## ordered Mg0.125Zn0.875S0.875Se0.125 (space group P3m1, #156), neutral zinc vacancy (site 2 of 7), 48 atoms per supercell, pure elements as reference
PBEsol results
formation energy: 3.90 eV

## Sc2GeSe4 (space group R3m, #160), neutral scandium vacancy (site 2 of 2), 28 atoms per supercell, pure elements as reference
rVV10 results
formation energy: 4.30 eV

## KAs4O6Br (space group P6/mmm, #191), neutral arsenic vacancy, 36 atoms per supercell, pure elements as reference
BLYP+D3 results
remark: doubtful: it includes the strain energy of another functional's geometry
formation energy: 6.16 eV

## HfTa3Si2 (space group Fmm2, #42), neutral tantalum vacancy (next to 3 Hf, 4 Si and 8 Ta), 36 atoms per supercell, pure elements as reference
HSE06 results
remark: doubtful: it includes the strain energy of another functional's geometry
formation energy: 2.77 eV

## Sc8As3PTe3 (space group R-3m, #166), neutral arsenic-on-tellurium antisite, 30 atoms per supercell, pure elements as reference
r2SCAN+SOC results
remark: doubtful: it includes the strain energy of another functional's geometry
formation energy: -0.32 eV

## K2VBr6 (space group Fm-3m, #225), neutral potassium vacancy, 36 atoms per supercell, pure elements as reference
PBEsol results
formation energy: 3.75 eV

## ScAlGe (space group P4/nmm), neutral Al vacancy, 24-atom cell, from the pure elements
LDA results
remark: doubtful: it includes the strain energy of another functional's geometry
formation energy: 0.78 eV

## VRh3 (space group P6_3/mmc, #194), neutral nitrogen in an interstitial position, supercell size: 24 atoms, chemical potential limit: V-rich
r2SCAN+SOC results
formation energy: 0.96 eV

## ordered In0.5Al1.5BP3 (space group P3m1, #156), neutral phosphorus vacancy (site 6 of 6), 36 atoms per supercell, pure elements as reference
SevenNet-0+D3(BJ) (machine-learned potential) results
formation energy: 0.12 eV

## Cs2LiPO4 (space group Cmc21), neutral H interstitial, 32-atom cell, from the pure elements
r2SCAN results
remark: doubtful: the cell's symmetry or starting geometry may have kept it from a lower structure
formation energy: 3.48 eV

## ordered In0.125Ga0.875P0.25As0.75 (space group Cmm2, #35), neutral gallium self-interstitial, 32 atoms per supercell, pure elements as reference
LDA results
remark: doubtful: it includes the strain energy of another functional's geometry
formation energy: 2.46 eV

## ordered MgS0.25Te0.75 (space group Pmm2, #25), neutral tellurium vacancy (site 1 of 2), 32 atoms per supercell, pure elements as reference
r2SCAN+D3(BJ)-ATM+SOC results
remark: doubtful: it includes the strain energy of another functional's geometry
formation energy: 4.04 eV

## B6P5As (space group Cm, #8), neutral phosphorus vacancy (site 1 of 5), 24 atoms per supercell, pure elements as reference
r2SCAN+rVV10 results
remark: doubtful: it includes the strain energy of another functional's geometry
formation energy: 4.90 eV

## Hf2Zr2TaS10 (space group P-3m1), neutral O interstitial, 45-atom cell, from the pure elements
HSE06+D3(BJ) results
remark: doubtful: it includes the strain energy of another functional's geometry
formation energy: -0.70 eV

## Y4Ir4Ga (space group C2/m, #12), neutral iridium self-interstitial, 27 atoms per supercell, pure elements as reference
r2SCAN+SOC results
remark: doubtful: it includes the strain energy of another functional's geometry
formation energy: 1.43 eV

## Ta2Nb2MoP5 (space group P-6m2), neutral Mo interstitial, 30-atom cell, from the pure elements
SevenNet-l3i5 (machine-learned potential) results
formation energy: 5.65 eV

## In7NP6 (space group Imm2), neutral P-on-In antisite (site 4 of 4), 28-atom cell, from the pure elements
PBEsol results
formation energy: 1.33 eV

## PdBiSe (space group P3m1, #156), neutral selenium vacancy, 27 atoms per supercell, pure elements as reference
HSE06 results
remark: doubtful: it includes the strain energy of another functional's geometry
formation energy: 1.26 eV

## CaCuZnAl (space group R3m, #160), neutral calcium vacancy, 32 atoms per supercell, pure elements as reference
HSE06 results
remark: doubtful: it includes the strain energy of another functional's geometry
formation energy: 2.29 eV

## Hf2MoGa5 (space group I4/mmm, #139), neutral gallium-on-molybdenum antisite, 32 atoms per supercell, pure elements as reference
PBEsol results
formation energy: -1.11 eV

## HgAl2SeTe3 (space group P1, #1), neutral selenium-on-tellurium antisite (site 1 of 3), 35 atoms per supercell, pure elements as reference
revTPSS results
remark: doubtful: it includes the strain energy of another functional's geometry
formation energy: -0.52 eV

## Mg3Y3PdAuCu (space group P3), neutral Y vacancy, 27-atom cell, from the pure elements
SCAN+rVV10 results
remark: doubtful: it includes the strain energy of another functional's geometry
formation energy: 3.16 eV

## RuAl12 (space group Im-3, #204), neutral carbon in an interstitial position, supercell size: 26 atoms, chemical potential limit: Al-rich
MS-PBEl results
remark: doubtful: it includes the strain energy of another functional's geometry
formation energy: 1.71 eV

## Ti2TaRu6Al3 (space group P-3m1, #164), neutral ruthenium vacancy (next to 4 Al, 3 Ta and 1 Ti), 36 atoms per supercell, pure elements as reference
PBEsol results
formation energy: 2.52 eV

## CeCr2CSi2 (space group P4/mmm, #123), neutral cerium vacancy, 24 atoms per supercell, pure elements as reference
PBEsol results
formation energy: 4.86 eV

## CaCd3O4 (space group P4/mmm), neutral Cd vacancy (site 2 of 2), 32-atom cell, from the pure elements
SevenNet-l3i5 (machine-learned potential) results
formation energy: 3.27 eV

## W2TiMoTe8 (space group P-6m2, #187), neutral tellurium self-interstitial, 36 atoms per supercell, pure elements as reference
MACE-MPA-0 (machine-learned potential) results
remark: doubtful: it includes the strain energy of another functional's geometry
formation energy: 1.88 eV

## MgCd2Zn4O7 (space group Cm), neutral Cd vacancy (site 2 of 2), 42-atom cell, from the pure elements
r2SCAN results
formation energy: 3.81 eV

## Ba3In5 (space group P6_3/mmc, #194), neutral barium vacancy (14-fold site), supercell size: 32 atoms, chemical potential limit: Ba-rich
r2SCAN results
formation energy: 2.20 eV

## Zr2TiPdNi3As4 (space group P1, #1), neutral hydrogen in an interstitial position, 33 atoms per supercell, pure elements as reference
r2SCAN results
formation energy: 0.62 eV

## La3Rh9B2Ge (space group P-3m1, #164), neutral boron self-interstitial, 30 atoms per supercell, pure elements as reference
optB88-vdW results
remark: doubtful: it includes the strain energy of another functional's geometry
formation energy: 0.77 eV

## LuSi2NbO8 (space group I-4, #82), neutral oxygen vacancy (site 1 of 2), 60 atoms per supercell, pure elements as reference
PBEsol results
formation energy: 5.46 eV